biaxially strained H-covered Si(001)-(2×1), ε = −3.0%, reaction GeH4(g) + H* → GeH3* + H2(g) (exchange with a surface group; the two bonds swap partners) at a surface Si atom, A = 2.22 nm² per surface cell by transition-state theory on HSE06-D3(BJ)//r²SCAN+rVV10 (remark: not checked against measurements; a lower path may exist) → log10 of the rate of crossing the barrier in s⁻¹ (from the gas at 1 Torr, per free site, 400 °C) -14.0, log10 of the rate of crossing the barrier in s⁻¹ (from the gas at 1 Torr, per free site, 600 °C) -9.9, log10 of the rate of crossing the barrier in s⁻¹ (from the gas at 1 Torr, per free site, 800 °C) -7.3, log10 of the rate of crossing the barrier in s⁻¹ (from the gas at 1 Torr, per free site, 1000 °C) -5.4, log10 of the rate constant of crossing the barrier in s⁻¹ (from the adsorbed state, 400 °C) -6.7, log10 of the rate constant of crossing the barrier in s⁻¹ (from the adsorbed state, 600 °C) -2.4
SiO2 (amorphous, free surface OH: 1.4 nm⁻²), etch step (*O)2SiF2 + HF(g) → (*O)SiF3 + *OH (HF breaking the Si-O back bond, with a neighbouring group of the surface as the proton's relay; once the site has reacted with 1 HF), at the Si atom initially bonded to two F (1.58, 1.58 Å) and two O (1.59, 1.60 Å), 1.60 Å bond cleaved, 1.45 nm² surface cell by transition-state theory on r²SCAN+rVV10 (remark: this method missed its lab check on barriers; one patch of a glass that a learned potential made; one site of one small amorphous model; other bonds change too; the surface is metastable, as it has a lower form) → log10 of the rate of crossing the barrier in s⁻¹ (from the gas at 1 Torr, per free site, 25 °C) -11.4, log10 of the rate of crossing the barrier in s⁻¹ (from the gas at 1 Torr, per free site, 250 °C) -5.1, log10 of the rate of crossing the barrier in s⁻¹ (from the gas at 1 Torr, per free site, 600 °C) -1.7, log10 of the rate constant of crossing the barrier in s⁻¹ (from the adsorbed state, 25 °C) -8.8, log10 of the rate constant of crossing the barrier in s⁻¹ (from the adsorbed state, 250 °C) 0.4, log10 of the rate constant of crossing the barrier in s⁻¹ (from the adsorbed state, 600 °C) 5.3
H-covered Si(001)-2×1, reaction SiHCl(g) + H* → SiH2Cl* (insertion in a surface bond) at a surface Ge atom next to Ge, A = 2.36 nm² per surface cell by transition-state theory on ωB97M-V//r²SCAN+rVV10 with a CCSD(T) cluster correction (remark: not checked against measurements; a lower path may exist) → log10 of the rate of crossing the barrier in s⁻¹ (from the gas at 1 Torr, per free site, 400 °C) 4.7, log10 of the rate of crossing the barrier in s⁻¹ (from the gas at 1 Torr, per free site, 600 °C) 4.2, log10 of the rate of crossing the barrier in s⁻¹ (from the gas at 1 Torr, per free site, 800 °C) 3.9, log10 of the rate of crossing the barrier in s⁻¹ (from the gas at 1 Torr, per free site, 1000 °C) 3.7, log10 of the rate constant of crossing the barrier in s⁻¹ (from the adsorbed state, 400 °C) 11.4, log10 of the rate constant of crossing the barrier in s⁻¹ (from the adsorbed state, 600 °C) 11.9
otherwise hydrogen-covered (0001) face of 4H-SiC with bilayer steps, reaction SiH2Cl2(g) → SiHCl2* + H* (dissociative adsorption; SiHCl2 goes to the C atom and H to the Si atom) at an atom of a step's edge and a top atom bonded to it (bare C and bare Si), A = 2.62 nm² per surface cell by transition-state theory on HSE06-D3(BJ)//r²SCAN+rVV10 (remark: r2SCAN+rVV10 missed its lab check on barriers) → log10 of the rate of crossing the barrier in s⁻¹ (from the gas at 1 Torr, per free site, 1100 °C) 2.9, log10 of the rate of crossing the barrier in s⁻¹ (from the gas at 1 Torr, per free site, 1350 °C) 2.7, log10 of the rate of crossing the barrier in s⁻¹ (from the gas at 1 Torr, per free site, 1600 °C) 2.6, log10 of the rate constant of crossing the barrier in s⁻¹ (from the adsorbed state, 1100 °C) 11.0, log10 of the rate constant of crossing the barrier in s⁻¹ (from the adsorbed state, 1350 °C) 11.2, log10 of the rate constant of crossing the barrier in s⁻¹ (from the adsorbed state, 1600 °C) 11.3
clean Ge(001)-2×1, strained by −1.5% in its plane, reaction SiHCl3(g) → SiHCl2* + Cl* (dissociative adsorption; the two halves go to the two atoms of one dimer) at whichever two nearby dimer atoms give the lowest path (bare Ge and bare Ge), 2.48 nm² cell by transition-state theory on r²SCAN+rVV10 (remark: this method missed its lab check on barriers) → log10 of the rate of crossing the barrier in s⁻¹ (from the gas at 1 Torr, per free site, 300 °C) 0.5, log10 of the rate of crossing the barrier in s⁻¹ (from the gas at 1 Torr, per free site, 400 °C) 0.6, log10 of the rate of crossing the barrier in s⁻¹ (from the gas at 1 Torr, per free site, 500 °C) 0.6, log10 of the rate constant of crossing the barrier in s⁻¹ (from the adsorbed state, 300 °C) 8.5, log10 of the rate constant of crossing the barrier in s⁻¹ (from the adsorbed state, 400 °C) 9.0, log10 of the rate constant of crossing the barrier in s⁻¹ (from the adsorbed state, 500 °C) 9.3
β-phase Si3N4 (0001) surface functionalized with NH2 at 6.0 groups/nm² and NH at 6.0 groups/nm², etch step (*N)2(*NH)Si(OCH3) + HF(g) → (*N)2SiF(OCH3)···*NH2 (HF adding across the Si-N back bond (to *NH)), simulation cell of 1.50 nm² by transition-state theory on RPBE//r²SCAN+rVV10 (remark: r2SCAN+rVV10 missed its lab check on barriers) → log10 of the rate of crossing the barrier in s⁻¹ (from the gas at 1 Torr, per free site, 250 °C) -9.4, log10 of the rate of crossing the barrier in s⁻¹ (from the gas at 1 Torr, per free site, 600 °C) -4.7, log10 of the rate constant of crossing the barrier in s⁻¹ (from the adsorbed state, 25 °C) -15.1, log10 of the rate constant of crossing the barrier in s⁻¹ (from the adsorbed state, 250 °C) -3.3, log10 of the rate constant of crossing the barrier in s⁻¹ (from the adsorbed state, 600 °C) 3.0